Computed values

RPBE//rev-vdW-DF2 gives an acetylacetonate (acac) adlayer on Ru(0001) (1.59 nm² cell, acac: acetylacetonate) (remark: not checked against measurements) an adsorbate formation energy, averaged over all adsorbates at 0.6/nm², with respect to CH4(g), H2O(g) and H2(g) of 6.29 eV, an adsorbate formation energy, averaged over all adsorbates at 1.3/nm², with respect to CH4(g), H2O(g) and H2(g) of 6.41 eV, an adsorbate formation energy, averaged over all adsorbates at 1.9/nm², with respect to CH4(g), H2O(g) and H2(g) of 6.39 eV, an adsorbate formation energy, averaged over all adsorbates at 2.5/nm², with respect to CH4(g), H2O(g) and H2(g) of 6.63 eV, an adsorbate formation energy, averaged over all adsorbates at 3.1/nm², with respect to CH4(g), H2O(g) and H2(g) of 6.66 eV and an adsorbate formation energy, averaged over all adsorbates at 3.8/nm², with respect to CH4(g), H2O(g) and H2(g) of 7.15 eV. r2SCAN gives Al vacancy in Al6Re (space group Cmcm) (the 8f Al site) a relaxation volume in a 224-site supercell of -3.7 Å^3 and a minimum distance between the vacant lattice site and Al of 2.31 angstrom. PBE0-D3(BJ)//ωB97X-D3(BJ) gives MoOCl3 + Si2H6 → MoH(O)Cl2 + SiH3SiH2Cl (gas-phase ligand exchange) (remark: not checked against measurements) a ΔH_rxn at 298 K of 4.6 kJ mol⁻¹. CCSD(T)//PBE0-D3(BJ) gives the gas-phase reaction SiCpH3 → SiCpH2 + H a BDE at 298 K of 384.1 kJ mol⁻¹. r²SCAN-D4//ωB97X-D3(BJ) predicts that an intermediate of the gas-phase reaction Si(CH3)2(N(CH3)2)2 + Si(NH2)4 → Si(CH3)2(NH2)(N(CH3)2) + Si(NH2)3(N(CH3)2) (singlet, with both the old and the new bonds; second reactant: a molecular model of an amino group; surface modeled: silicon nitride) (remark: not checked against measurements) has a H − H(separated reactants) at 298 K of 103.2 kJ mol⁻¹. HSE06 ΔSCF on r²SCAN geometries gives N_i in gallium arsenide (GaAs) (charge -1, atom: Ga with 1 N at 1.91 Å and 4 As at 2.42 to 2.69 Å, 1.9 Å from the defect) (remark: such values missed their lab check, which had only other elements; one k-point can split like atoms by about 0.3 eV) a Ga 2p XPS chemical shift relative to the defect-free host of -0.52 eV. ωB97M-V/SMD//B3LYP-D4 with no outer waters predicts that aqueous [Mo(NH3)(H2O)5]³⁺ (octahedral, quartet) has a highest occupied MO energy of -9.645 eV, a LUMO energy (may be a diffuse state) of 0.167 eV, a continuum-model energy of solvation of -1911.4 kJ mol⁻¹ and an electric dipole moment with respect to the center of mass of 4.38 D. rev-vdW-DF2 gives SiF2 adsorbed on the Si-terminated CoSi2(111) surface a shortest adsorbate-to-substrate Si–Co bond distance of 2.19 angstrom, a shortest Si-Si bond length at the adsorbate/surface interface of 2.39 angstrom and an internal F-Si bond length of the adsorbate of 1.61 angstrom.